First-principles data

[HSE06] tetragonal Rb2TeBr6 (101) (I4/m, tetragonal), 12.4 Å thick film: VBM depth below vacuum = 6.60 eV
[r2SCAN] orthorhombic YWB4 (Pbam, orthorhombic), Sr_Y, substituted fraction x = 1/8: computed max. energy gap near EF = 0.243 eV, computed energy separation between the highest filled and lowest empty states = 0.000 eV